Calculated properties

Task: estimate the HSE result for Si3Ge2Sn (I-4m2).
Answer: computed minimum vertical band gap 0.791 eV

Task: estimate the GLLB-SC result for ScAl3N4 (P3m1) ((0001) biaxial strain, ε∥ = -3%, ε⊥ = 0).
Answer: computed minimum vertical band gap 5.183 eV

Task: estimate the HSE result for Ba2AgAs (Fm-3m).
Answer: computed minimum vertical band gap 0.871 eV

Task: estimate the HISS+SOC result for BaCaOS (P63mc).
Answer: computed minimum vertical band gap 5.023 eV

Q: What does HSE give for HfZr3O8 (C222) (with the lattice vectors of HfTi3O8)?
A: The computed minimum vertical band gap is 5.934 eV.

Q: What does HSE12s give for RbAlMo2O8 (P-3m1)?
A: The computed minimum vertical band gap is 5.632 eV.

Q: What does r²SCAN+rVV10 give for PbIn4P4Se (R3m) (on the lattice of CdIn4P4Se)?
A: The computed minimum vertical band gap is 0.847 eV.

Q: What does GGA-PBEsol give for Sr2Ta2O7 (Cmcm) (under 10 GPa)?
A: The computed minimum vertical band gap is 2.879 eV.
When Sr2Ta2O7 (Cmcm) at ambient pressure is measured, the band gap is 4.6 eV (powder).

Q: What does HSE give for Hf2N2Se (P63/mmc) ((0001)-plane biaxial strain: +0.75%)?
A: The computed minimum vertical band gap is 2.752 eV, the E_strained − E_unstrained is 1.875 meV per atom and the mean in-plane normal stress in the tension-positive convention is 2.654 GPa.

Task: estimate the HSE result for ilmenite CdSnO3 (-0.75% axial strain in the [11-20] direction).
Answer: computed minimum vertical band gap 2.907 eV, E_strained − E_unstrained 0.410 meV per atom and tension-positive uniaxial stress -1.344 GPa
Experimentally, unstrained CdSnO3 (ilmenite, R-3) has a band gap of 3.07 eV.

Task: estimate the optB88-vdW result for CdAsP (C2).
Answer: computed minimum vertical band gap 1.087 eV

Q: What does HLE17 give for Si3GeSn2 (I-4m2) ((001)-plane biaxial strain: +2%)?
A: The computed minimum vertical band gap is 0.180 eV.

Task: estimate the RS-DDH result for Rb2KTlI4 (P2/m).
Answer: computed minimum vertical band gap 5.375 eV

Task: estimate the B3LYP result for TlTeH (P-1) ((100)-plane biaxial strain: +0.8%) (remark: doubtful: the step to a band edge, which was taken from another method's bands, may not hold here).
Answer: computed minimum vertical band gap 1.056 eV

Q: What does LDA give for NaSrCaInBr6 (R3)?
A: The computed minimum vertical band gap is 3.256 eV.

Task: estimate the HSE result for Rb3OI (Pm-3m).
Answer: computed minimum vertical band gap 1.727 eV